Simulation summary

At the Boltzmann equation in PET-MAD, on a structure that the potential relaxed and DFT didn't level, ZrCoCuCdSb2 (R3m) (temperature: 300) shows a mean phonon thermal conductivity κph at room temperature from the Peierls-Boltzmann equation with a learned interatomic potential of 2.04 W/(m·K), a BTE-calculated κ_latt in the direction of easiest heat flow at room temperature (ML interatomic potential) of 2.19 W/(m·K), a phonon thermal conductivity κph in the direction where it is lowest, from the Boltzmann equation with an ML potential at room temperature of 1.74 W/(m·K), a MLIP-based Boltzmann-transport lattice thermal conductivity anisotropy (highest/lowest direction) at room temperature of 1.26, an average isotopically pure lattice thermal conductivity at room temperature (BTE, machine-learning potential) of 2.05 W/(m·K) and an average fractional linewidth Γ/ω at room temperature from the phonon BTE with an ML potential of 2.49 %.
At the Boltzmann equation in PET-OMat, on a structure that the potential relaxed and DFT didn't level, BaGd2Ge3O10 (P21/m, monoclinic) (temperature: 300) shows a mean phonon thermal conductivity κph at room temperature from the Peierls-Boltzmann equation with a learned interatomic potential of 2.30 W/(m·K), an average isotopically pure lattice thermal conductivity at room temperature (BTE, machine-learning potential) of 2.31 W/(m·K), an average fractional linewidth Γ/ω at room temperature from the phonon BTE with an ML potential of 2.26 %, a fractional contribution of the wave-like channel to κph at room temperature from the BTE using a machine-learning potential (MLP) of 14.49 %, a 4ph share of the total scattering rate of heat-carrying phonons at room temperature (phonon BTE with an ML potential) of 7.0 % and a phonon mean free path at which the normalized cumulative κL reaches 0.5 (BTE with an MLFF, T = 300 K) of 21.2 nm.
At the Boltzmann equation in PET-MAD, on a structure that the potential relaxed and DFT didn't level, MgCoAlO4 (P4122, tetragonal) (temperature: 300) shows a mean phonon thermal conductivity κph at room temperature from the Peierls-Boltzmann equation with a learned interatomic potential of 40.28 W/(m·K), a BTE-calculated κ_latt in the direction of easiest heat flow at room temperature (ML interatomic potential) of 44.53 W/(m·K), a phonon thermal conductivity κph in the direction where it is lowest, from the Boltzmann equation with an ML potential at room temperature of 38.15 W/(m·K), a MLIP-based Boltzmann-transport lattice thermal conductivity anisotropy (highest/lowest direction) at room temperature of 1.17, an average isotopically pure lattice thermal conductivity at room temperature (BTE, machine-learning potential) of 40.63 W/(m·K) and an average fractional linewidth Γ/ω at room temperature from the phonon BTE with an ML potential of 0.51 %.
At the Boltzmann equation in PET-OMat, on a structure that the potential relaxed and DFT didn't level, HoS2 (P-1, triclinic) (temperature: 300) shows a mean phonon thermal conductivity κph at room temperature from the Peierls-Boltzmann equation with a learned interatomic potential of 3.25 W/(m·K), a BTE-calculated κ_latt in the direction of easiest heat flow at room temperature (ML interatomic potential) of 4.27 W/(m·K), a phonon thermal conductivity κph in the direction where it is lowest, from the Boltzmann equation with an ML potential at room temperature of 1.82 W/(m·K), a MLIP-based Boltzmann-transport lattice thermal conductivity anisotropy (highest/lowest direction) at room temperature of 2.35, an average isotopically pure lattice thermal conductivity at room temperature (BTE, machine-learning potential) of 3.27 W/(m·K) and an average fractional linewidth Γ/ω at room temperature from the phonon BTE with an ML potential of 2.75 %.
At the Boltzmann equation in PET-MAD, on a structure that the potential relaxed and DFT didn't level, Pd2PtS3 (Cccm) (temperature: 300) shows a mean phonon thermal conductivity κph at room temperature from the Peierls-Boltzmann equation with a learned interatomic potential of 26.33 W/(m·K), a BTE-calculated κ_latt in the direction of easiest heat flow at room temperature (ML interatomic potential) of 31.03 W/(m·K), a phonon thermal conductivity κph in the direction where it is lowest, from the Boltzmann equation with an ML potential at room temperature of 23.36 W/(m·K), a MLIP-based Boltzmann-transport lattice thermal conductivity anisotropy (highest/lowest direction) at room temperature of 1.33, an average isotopically pure lattice thermal conductivity at room temperature (BTE, machine-learning potential) of 27.76 W/(m·K) and an average fractional linewidth Γ/ω at room temperature from the phonon BTE with an ML potential of 0.39 %.
According to Boltzmann equation in PET-OMat, on a structure that the potential relaxed and DFT didn't, Mg4MnO5 (R-3m, rhombohedral) (temperature: 300, grain: 20) has a mean phonon thermal conductivity κph at room temperature from the Peierls-Boltzmann equation with a learned interatomic potential of 15.33 W/(m·K), a BTE-calculated κ_latt in the direction of easiest heat flow at room temperature (ML interatomic potential) of 17.66 W/(m·K), a phonon thermal conductivity κph in the direction where it is lowest, from the Boltzmann equation with an ML potential at room temperature of 10.67 W/(m·K), a MLIP-based Boltzmann-transport lattice thermal conductivity anisotropy (highest/lowest direction) at room temperature of 1.66, an average isotopically pure lattice thermal conductivity at room temperature (BTE, machine-learning potential) of 16.06 W/(m·K) and an average fractional linewidth Γ/ω at room temperature from the phonon BTE with an ML potential of 1.38 %.
According to Boltzmann equation in PET-OMat, on a structure that the potential relaxed and DFT didn't, Cu2BeO3 (I-4m2, tetragonal) (temperature: 300) has a mean phonon thermal conductivity κph at room temperature from the Peierls-Boltzmann equation with a learned interatomic potential of 29.47 W/(m·K), a BTE-calculated κ_latt in the direction of easiest heat flow at room temperature (ML interatomic potential) of 33.62 W/(m·K), a phonon thermal conductivity κph in the direction where it is lowest, from the Boltzmann equation with an ML potential at room temperature of 21.16 W/(m·K), a MLIP-based Boltzmann-transport lattice thermal conductivity anisotropy (highest/lowest direction) at room temperature of 1.59, an average isotopically pure lattice thermal conductivity at room temperature (BTE, machine-learning potential) of 30.13 W/(m·K) and an average fractional linewidth Γ/ω at room temperature from the phonon BTE with an ML potential of 0.90 %.
According to Boltzmann equation in PET-MAD, on a structure that the potential relaxed and DFT didn't, ordered Mg0.25Zn0.75O (P-4m2, tetragonal) (temperature: 300, grain: 20) has a mean phonon thermal conductivity κph at room temperature from the Peierls-Boltzmann equation with a learned interatomic potential of 35.21 W/(m·K), a BTE-calculated κ_latt in the direction of easiest heat flow at room temperature (ML interatomic potential) of 37.45 W/(m·K), a phonon thermal conductivity κph in the direction where it is lowest, from the Boltzmann equation with an ML potential at room temperature of 30.73 W/(m·K), a MLIP-based Boltzmann-transport lattice thermal conductivity anisotropy (highest/lowest direction) at room temperature of 1.22, an average isotopically pure lattice thermal conductivity at room temperature (BTE, machine-learning potential) of 38.25 W/(m·K) and an average fractional linewidth Γ/ω at room temperature from the phonon BTE with an ML potential of 0.77 %.
According to Boltzmann equation in PET-MAD, on a structure that the potential relaxed and DFT didn't, Cs2Si2Te2S3 (C2/c, monoclinic) (temperature: 300) has a mean phonon thermal conductivity κph at room temperature from the Peierls-Boltzmann equation with a learned interatomic potential of 0.22 W/(m·K), a BTE-calculated κ_latt in the direction of easiest heat flow at room temperature (ML interatomic potential) of 0.27 W/(m·K), a phonon thermal conductivity κph in the direction where it is lowest, from the Boltzmann equation with an ML potential at room temperature of 0.17 W/(m·K), a MLIP-based Boltzmann-transport lattice thermal conductivity anisotropy (highest/lowest direction) at room temperature of 1.64, an average isotopically pure lattice thermal conductivity at room temperature (BTE, machine-learning potential) of 0.22 W/(m·K) and an average fractional linewidth Γ/ω at room temperature from the phonon BTE with an ML potential of 4.31 %.
According to Boltzmann equation in PET-MAD, on a structure that the potential relaxed and DFT didn't, Ga6O3N4 (Cm) (temperature: 300) has a mean phonon thermal conductivity κph at room temperature from the Peierls-Boltzmann equation with a learned interatomic potential of 19.12 W/(m·K), a BTE-calculated κ_latt in the direction of easiest heat flow at room temperature (ML interatomic potential) of 29.58 W/(m·K), a phonon thermal conductivity κph in the direction where it is lowest, from the Boltzmann equation with an ML potential at room temperature of 7.75 W/(m·K), a MLIP-based Boltzmann-transport lattice thermal conductivity anisotropy (highest/lowest direction) at room temperature of 3.82, an average isotopically pure lattice thermal conductivity at room temperature (BTE, machine-learning potential) of 19.62 W/(m·K) and an average fractional linewidth Γ/ω at room temperature from the phonon BTE with an ML potential of 0.81 %.
At the Boltzmann equation in PET-MAD, on a structure that the potential relaxed and DFT didn't level, CsHgCdAlTe4 (P31, trigonal) (temperature: 300) shows a mean phonon thermal conductivity κph at room temperature from the Peierls-Boltzmann equation with a learned interatomic potential of 0.32 W/(m·K), a BTE-calculated κ_latt in the direction of easiest heat flow at room temperature (ML interatomic potential) of 0.33 W/(m·K), a phonon thermal conductivity κph in the direction where it is lowest, from the Boltzmann equation with an ML potential at room temperature of 0.32 W/(m·K), a MLIP-based Boltzmann-transport lattice thermal conductivity anisotropy (highest/lowest direction) at room temperature of 1.04, an average isotopically pure lattice thermal conductivity at room temperature (BTE, machine-learning potential) of 0.32 W/(m·K) and an average fractional linewidth Γ/ω at room temperature from the phonon BTE with an ML potential of 6.30 %.
At the Boltzmann equation in PET-OMat, on a structure that the potential relaxed and DFT didn't level, MgCrVF6 (Pmn21, orthorhombic) (temperature: 300) shows a mean phonon thermal conductivity κph at room temperature from the Peierls-Boltzmann equation with a learned interatomic potential of 5.24 W/(m·K), a BTE-calculated κ_latt in the direction of easiest heat flow at room temperature (ML interatomic potential) of 9.26 W/(m·K), a phonon thermal conductivity κph in the direction where it is lowest, from the Boltzmann equation with an ML potential at room temperature of 2.48 W/(m·K), a MLIP-based Boltzmann-transport lattice thermal conductivity anisotropy (highest/lowest direction) at room temperature of 3.73, an average isotopically pure lattice thermal conductivity at room temperature (BTE, machine-learning potential) of 5.25 W/(m·K) and an average fractional linewidth Γ/ω at room temperature from the phonon BTE with an ML potential of 2.53 %.
According to Boltzmann equation in PET-MAD, on a structure that the potential relaxed and DFT didn't, InPS (P213, cubic) (temperature: 300) has a mean phonon thermal conductivity κph at room temperature from the Peierls-Boltzmann equation with a learned interatomic potential of 1.92 W/(m·K), a BTE-calculated κ_latt in the direction of easiest heat flow at room temperature (ML interatomic potential) of 1.92 W/(m·K), a phonon thermal conductivity κph in the direction where it is lowest, from the Boltzmann equation with an ML potential at room temperature of 1.92 W/(m·K), a MLIP-based Boltzmann-transport lattice thermal conductivity anisotropy (highest/lowest direction) at room temperature of 1.00, an average isotopically pure lattice thermal conductivity at room temperature (BTE, machine-learning potential) of 1.92 W/(m·K) and an average fractional linewidth Γ/ω at room temperature from the phonon BTE with an ML potential of 3.30 %.
At the Boltzmann equation in PET-MAD, on a structure that the potential relaxed and DFT didn't level, AuScS2 (R-3m, rhombohedral) (temperature: 300, grain: 20) shows a mean phonon thermal conductivity κph at room temperature from the Peierls-Boltzmann equation with a learned interatomic potential of 8.62 W/(m·K), a BTE-calculated κ_latt in the direction of easiest heat flow at room temperature (ML interatomic potential) of 10.06 W/(m·K), a phonon thermal conductivity κph in the direction where it is lowest, from the Boltzmann equation with an ML potential at room temperature of 7.90 W/(m·K), a MLIP-based Boltzmann-transport lattice thermal conductivity anisotropy (highest/lowest direction) at room temperature of 1.27, an average isotopically pure lattice thermal conductivity at room temperature (BTE, machine-learning potential) of 8.64 W/(m·K) and an average fractional linewidth Γ/ω at room temperature from the phonon BTE with an ML potential of 1.53 %.
At the Boltzmann equation in PET-MAD, on a structure that the potential relaxed and DFT didn't level, LaAcAl2O6 (P4/mmm, tetragonal) (temperature: 300) shows a mean phonon thermal conductivity κph at room temperature from the Peierls-Boltzmann equation with a learned interatomic potential of 12.04 W/(m·K), a BTE-calculated κ_latt in the direction of easiest heat flow at room temperature (ML interatomic potential) of 12.37 W/(m·K), a phonon thermal conductivity κph in the direction where it is lowest, from the Boltzmann equation with an ML potential at room temperature of 11.88 W/(m·K), a MLIP-based Boltzmann-transport lattice thermal conductivity anisotropy (highest/lowest direction) at room temperature of 1.04, an average isotopically pure lattice thermal conductivity at room temperature (BTE, machine-learning potential) of 12.06 W/(m·K) and an average fractional linewidth Γ/ω at room temperature from the phonon BTE with an ML potential of 1.90 %.
At the Boltzmann equation in PET-OMat, on a structure that the potential relaxed and DFT didn't level, CrTaO4 (Pmc21) (temperature: 300) shows a mean phonon thermal conductivity κph at room temperature from the Peierls-Boltzmann equation with a learned interatomic potential of 15.76 W/(m·K), a BTE-calculated κ_latt in the direction of easiest heat flow at room temperature (ML interatomic potential) of 29.21 W/(m·K), a phonon thermal conductivity κph in the direction where it is lowest, from the Boltzmann equation with an ML potential at room temperature of 8.98 W/(m·K), a MLIP-based Boltzmann-transport lattice thermal conductivity anisotropy (highest/lowest direction) at room temperature of 3.25, an average isotopically pure lattice thermal conductivity at room temperature (BTE, machine-learning potential) of 15.78 W/(m·K) and an average fractional linewidth Γ/ω at room temperature from the phonon BTE with an ML potential of 1.80 %.
At the Boltzmann equation in PET-MAD, on a structure that the potential relaxed and DFT didn't level, Na4Tl4Al6Si6O24BrF (P23, cubic) (temperature: 300) shows a mean phonon thermal conductivity κph at room temperature from the Peierls-Boltzmann equation with a learned interatomic potential of 1.01 W/(m·K), a BTE-calculated κ_latt in the direction of easiest heat flow at room temperature (ML interatomic potential) of 1.01 W/(m·K), a phonon thermal conductivity κph in the direction where it is lowest, from the Boltzmann equation with an ML potential at room temperature of 1.01 W/(m·K), a MLIP-based Boltzmann-transport lattice thermal conductivity anisotropy (highest/lowest direction) at room temperature of 1.00, an average isotopically pure lattice thermal conductivity at room temperature (BTE, machine-learning potential) of 1.02 W/(m·K) and an average fractional linewidth Γ/ω at room temperature from the phonon BTE with an ML potential of 6.80 %.
According to Boltzmann equation in PET-MAD, on a structure that the potential relaxed and DFT didn't, ordered AuSbTe0.5Se0.5 (P21/c, monoclinic) (temperature: 300) has a mean phonon thermal conductivity κph at room temperature from the Peierls-Boltzmann equation with a learned interatomic potential of 1.39 W/(m·K), a BTE-calculated κ_latt in the direction of easiest heat flow at room temperature (ML interatomic potential) of 2.15 W/(m·K), a phonon thermal conductivity κph in the direction where it is lowest, from the Boltzmann equation with an ML potential at room temperature of 0.63 W/(m·K), a MLIP-based Boltzmann-transport lattice thermal conductivity anisotropy (highest/lowest direction) at room temperature of 3.40, an average isotopically pure lattice thermal conductivity at room temperature (BTE, machine-learning potential) of 1.39 W/(m·K) and an average fractional linewidth Γ/ω at room temperature from the phonon BTE with an ML potential of 1.58 %.
According to Boltzmann equation in PET-MAD, on a structure that the potential relaxed and DFT didn't, LaVO4 (I41/amd) (temperature: 300) has a mean phonon thermal conductivity κph at room temperature from the Peierls-Boltzmann equation with a learned interatomic potential of 7.26 W/(m·K), a BTE-calculated κ_latt in the direction of easiest heat flow at room temperature (ML interatomic potential) of 10.15 W/(m·K), a phonon thermal conductivity κph in the direction where it is lowest, from the Boltzmann equation with an ML potential at room temperature of 5.82 W/(m·K), a MLIP-based Boltzmann-transport lattice thermal conductivity anisotropy (highest/lowest direction) at room temperature of 1.75, an average isotopically pure lattice thermal conductivity at room temperature (BTE, machine-learning potential) of 7.27 W/(m·K) and an average fractional linewidth Γ/ω at room temperature from the phonon BTE with an ML potential of 2.10 %.
At the Boltzmann equation in PET-OMat, on a structure that the potential relaxed and DFT didn't level, GdYO2H2 (P-4m2) (temperature: 300) shows a mean phonon thermal conductivity κph at room temperature from the Peierls-Boltzmann equation with a learned interatomic potential of 17.81 W/(m·K), a BTE-calculated κ_latt in the direction of easiest heat flow at room temperature (ML interatomic potential) of 18.72 W/(m·K), a phonon thermal conductivity κph in the direction where it is lowest, from the Boltzmann equation with an ML potential at room temperature of 15.99 W/(m·K), a MLIP-based Boltzmann-transport lattice thermal conductivity anisotropy (highest/lowest direction) at room temperature of 1.17, an average isotopically pure lattice thermal conductivity at room temperature (BTE, machine-learning potential) of 17.97 W/(m·K) and an average fractional linewidth Γ/ω at room temperature from the phonon BTE with an ML potential of 1.70 %.
At the Boltzmann equation in PET-MAD, on a structure that the potential relaxed and DFT didn't level, Sr11GaSb9 (Iba2) (temperature: 300) shows a mean phonon thermal conductivity κph at room temperature from the Peierls-Boltzmann equation with a learned interatomic potential of 0.51 W/(m·K), a BTE-calculated κ_latt in the direction of easiest heat flow at room temperature (ML interatomic potential) of 0.53 W/(m·K), a phonon thermal conductivity κph in the direction where it is lowest, from the Boltzmann equation with an ML potential at room temperature of 0.48 W/(m·K), a MLIP-based Boltzmann-transport lattice thermal conductivity anisotropy (highest/lowest direction) at room temperature of 1.09, an average isotopically pure lattice thermal conductivity at room temperature (BTE, machine-learning potential) of 0.51 W/(m·K) and an average fractional linewidth Γ/ω at room temperature from the phonon BTE with an ML potential of 2.77 %.
According to Boltzmann equation in PET-MAD, on a structure that the potential relaxed and DFT didn't, GaAl3Sb4 (I-42m) (temperature: 300) has a mean phonon thermal conductivity κph at room temperature from the Peierls-Boltzmann equation with a learned interatomic potential of 33.19 W/(m·K), a BTE-calculated κ_latt in the direction of easiest heat flow at room temperature (ML interatomic potential) of 33.35 W/(m·K), a phonon thermal conductivity κph in the direction where it is lowest, from the Boltzmann equation with an ML potential at room temperature of 32.89 W/(m·K), a MLIP-based Boltzmann-transport lattice thermal conductivity anisotropy (highest/lowest direction) at room temperature of 1.01, an average isotopically pure lattice thermal conductivity at room temperature (BTE, machine-learning potential) of 33.75 W/(m·K) and an average fractional linewidth Γ/ω at room temperature from the phonon BTE with an ML potential of 0.47 %.
According to Boltzmann equation in PET-MAD, on a structure that the potential relaxed and DFT didn't, MgTe (F-43m, cubic) (temperature: 300) has a mean phonon thermal conductivity κph at room temperature from the Peierls-Boltzmann equation with a learned interatomic potential of 16.80 W/(m·K), a BTE-calculated κ_latt in the direction of easiest heat flow at room temperature (ML interatomic potential) of 16.80 W/(m·K), a phonon thermal conductivity κph in the direction where it is lowest, from the Boltzmann equation with an ML potential at room temperature of 16.80 W/(m·K), a MLIP-based Boltzmann-transport lattice thermal conductivity anisotropy (highest/lowest direction) at room temperature of 1.00, an average isotopically pure lattice thermal conductivity at room temperature (BTE, machine-learning potential) of 17.61 W/(m·K) and an average fractional linewidth Γ/ω at room temperature from the phonon BTE with an ML potential of 0.87 %.
At the Boltzmann equation in PET-MAD, on a structure that the potential relaxed and DFT didn't level, ordered Ga0.75Al0.25N (Pmn21, orthorhombic) (temperature: 300) shows a mean phonon thermal conductivity κph at room temperature from the Peierls-Boltzmann equation with a learned interatomic potential of 121.87 W/(m·K), a BTE-calculated κ_latt in the direction of easiest heat flow at room temperature (ML interatomic potential) of 122.54 W/(m·K), a phonon thermal conductivity κph in the direction where it is lowest, from the Boltzmann equation with an ML potential at room temperature of 120.69 W/(m·K), a MLIP-based Boltzmann-transport lattice thermal conductivity anisotropy (highest/lowest direction) at room temperature of 1.02, an average isotopically pure lattice thermal conductivity at room temperature (BTE, machine-learning potential) of 130.14 W/(m·K) and an average fractional linewidth Γ/ω at room temperature from the phonon BTE with an ML potential of 0.34 %.
At the Boltzmann equation in PET-OMat, on a structure that the potential relaxed and DFT didn't level, LiNi3O6 (C2/m, monoclinic) (temperature: 300) shows a mean phonon thermal conductivity κph at room temperature from the Peierls-Boltzmann equation with a learned interatomic potential of 7.59 W/(m·K), a BTE-calculated κ_latt in the direction of easiest heat flow at room temperature (ML interatomic potential) of 11.03 W/(m·K), a phonon thermal conductivity κph in the direction where it is lowest, from the Boltzmann equation with an ML potential at room temperature of 1.08 W/(m·K), a MLIP-based Boltzmann-transport lattice thermal conductivity anisotropy (highest/lowest direction) at room temperature of 10.22, an average isotopically pure lattice thermal conductivity at room temperature (BTE, machine-learning potential) of 7.76 W/(m·K) and an average fractional linewidth Γ/ω at room temperature from the phonon BTE with an ML potential of 6.12 %.
According to Boltzmann equation in PET-MAD, on a structure that the potential relaxed and DFT didn't, Ru2ZrSn (Fm-3m) (temperature: 300) (remark: without scattering by electrons) has a mean phonon thermal conductivity κph at room temperature from the Peierls-Boltzmann equation with a learned interatomic potential of 31.13 W/(m·K), a BTE-calculated κ_latt in the direction of easiest heat flow at room temperature (ML interatomic potential) of 31.13 W/(m·K), a phonon thermal conductivity κph in the direction where it is lowest, from the Boltzmann equation with an ML potential at room temperature of 31.13 W/(m·K), a MLIP-based Boltzmann-transport lattice thermal conductivity anisotropy (highest/lowest direction) at room temperature of 1.00, an average isotopically pure lattice thermal conductivity at room temperature (BTE, machine-learning potential) of 45.76 W/(m·K) and a κ_lat (a axis, 300 K, MLIP-BTE) of 31.13 W/(m·K).
According to Boltzmann equation in PET-MAD, on a structure that the potential relaxed and DFT didn't, ZnTeO4 (Cmmm, orthorhombic) (temperature: 300) has a mean phonon thermal conductivity κph at room temperature from the Peierls-Boltzmann equation with a learned interatomic potential of 16.09 W/(m·K), a BTE-calculated κ_latt in the direction of easiest heat flow at room temperature (ML interatomic potential) of 26.46 W/(m·K), a phonon thermal conductivity κph in the direction where it is lowest, from the Boltzmann equation with an ML potential at room temperature of 5.26 W/(m·K), a MLIP-based Boltzmann-transport lattice thermal conductivity anisotropy (highest/lowest direction) at room temperature of 5.03, an average isotopically pure lattice thermal conductivity at room temperature (BTE, machine-learning potential) of 16.51 W/(m·K) and an average fractional linewidth Γ/ω at room temperature from the phonon BTE with an ML potential of 1.88 %.
At the Boltzmann equation in PET-MAD, on a structure that the potential relaxed and DFT didn't level, BiAuS2 (C2/m) (temperature: 300) shows a mean phonon thermal conductivity κph at room temperature from the Peierls-Boltzmann equation with a learned interatomic potential of 0.71 W/(m·K), a BTE-calculated κ_latt in the direction of easiest heat flow at room temperature (ML interatomic potential) of 1.04 W/(m·K), a phonon thermal conductivity κph in the direction where it is lowest, from the Boltzmann equation with an ML potential at room temperature of 0.27 W/(m·K), a MLIP-based Boltzmann-transport lattice thermal conductivity anisotropy (highest/lowest direction) at room temperature of 3.88, an average isotopically pure lattice thermal conductivity at room temperature (BTE, machine-learning potential) of 0.71 W/(m·K) and an average fractional linewidth Γ/ω at room temperature from the phonon BTE with an ML potential of 5.40 %.
According to Boltzmann equation in PET-MAD, on a structure that the potential relaxed and DFT didn't, ordered Hg0.5Cd0.5Te (P-4m2, tetragonal) (temperature: 300) has a mean phonon thermal conductivity κph at room temperature from the Peierls-Boltzmann equation with a learned interatomic potential of 1.17 W/(m·K), a BTE-calculated κ_latt in the direction of easiest heat flow at room temperature (ML interatomic potential) of 1.24 W/(m·K), a phonon thermal conductivity κph in the direction where it is lowest, from the Boltzmann equation with an ML potential at room temperature of 1.02 W/(m·K), a MLIP-based Boltzmann-transport lattice thermal conductivity anisotropy (highest/lowest direction) at room temperature of 1.22, an average isotopically pure lattice thermal conductivity at room temperature (BTE, machine-learning potential) of 1.17 W/(m·K) and an average fractional linewidth Γ/ω at room temperature from the phonon BTE with an ML potential of 5.58 %.
According to Boltzmann equation in PET-MAD, on a structure that the potential relaxed and DFT didn't, Be2SeS (P-4m2) (temperature: 300) has a mean phonon thermal conductivity κph at room temperature from the Peierls-Boltzmann equation with a learned interatomic potential of 83.23 W/(m·K), a BTE-calculated κ_latt in the direction of easiest heat flow at room temperature (ML interatomic potential) of 90.62 W/(m·K), a phonon thermal conductivity κph in the direction where it is lowest, from the Boltzmann equation with an ML potential at room temperature of 68.43 W/(m·K), a MLIP-based Boltzmann-transport lattice thermal conductivity anisotropy (highest/lowest direction) at room temperature of 1.32, an average isotopically pure lattice thermal conductivity at room temperature (BTE, machine-learning potential) of 111.73 W/(m·K) and an average fractional linewidth Γ/ω at room temperature from the phonon BTE with an ML potential of 0.24 %.
According to Boltzmann equation in PET-MAD, on a structure that the potential relaxed and DFT didn't, Zn2BeS3 (Imm2, orthorhombic) (temperature: 300) has a mean phonon thermal conductivity κph at room temperature from the Peierls-Boltzmann equation with a learned interatomic potential of 20.33 W/(m·K), a BTE-calculated κ_latt in the direction of easiest heat flow at room temperature (ML interatomic potential) of 24.68 W/(m·K), a phonon thermal conductivity κph in the direction where it is lowest, from the Boltzmann equation with an ML potential at room temperature of 17.28 W/(m·K), a MLIP-based Boltzmann-transport lattice thermal conductivity anisotropy (highest/lowest direction) at room temperature of 1.43, an average isotopically pure lattice thermal conductivity at room temperature (BTE, machine-learning potential) of 21.80 W/(m·K) and an average fractional linewidth Γ/ω at room temperature from the phonon BTE with an ML potential of 0.71 %.
At the Boltzmann equation in PET-MAD, on a structure that the potential relaxed and DFT didn't level, Hg3TeO6 (Ia-3, cubic) (temperature: 300) shows a mean phonon thermal conductivity κph at room temperature from the Peierls-Boltzmann equation with a learned interatomic potential of 1.70 W/(m·K), a BTE-calculated κ_latt in the direction of easiest heat flow at room temperature (ML interatomic potential) of 1.70 W/(m·K), a phonon thermal conductivity κph in the direction where it is lowest, from the Boltzmann equation with an ML potential at room temperature of 1.70 W/(m·K), a MLIP-based Boltzmann-transport lattice thermal conductivity anisotropy (highest/lowest direction) at room temperature of 1.00, an average isotopically pure lattice thermal conductivity at room temperature (BTE, machine-learning potential) of 1.70 W/(m·K) and an average fractional linewidth Γ/ω at room temperature from the phonon BTE with an ML potential of 1.50 %.